| formula | case | theory | remark | reactive adsorption energy relative to the gas-phase molecule (negative = exothermic) [eV] |
|---|---|---|---|---|
| HBr adsorbed on hydroxylated α-Al2O3(1-102), with 4.1 terminal OH and 4.1 bridging OH per nm² | coverage 0.82 per nm², reacted: split into Br (on Al) and H (on O), 1 Br-H bond opened | RPBE-D3//r2SCAN+rVV10 | not checked against measurements; other products may be lower | -1.90 |
| F2 on GaN(0001) with the top Ga atoms 75% OH- and 25% H2O-covered | coverage 0.95 per nm², reacted: split into 2 × F (on Ga), 1 F-F bond opened | HSE06-D3//r2SCAN+rVV10 | not checked against measurements; the slab has an unscreened polarization field; the surface is metastable, as it has a lower form; other products may be lower | -2.80 |
| MeOH adsorbed on bare anatase TiO2(001) | coverage 0.78 per nm², reacted: split into CH3O (on Ti) and H (on O), 1 O-H bond opened | HSE06-D3//r2SCAN+rVV10 | the real surface's reconstruction is left out; the surface is metastable, as it has a lower form; other products may be lower | -2.41 |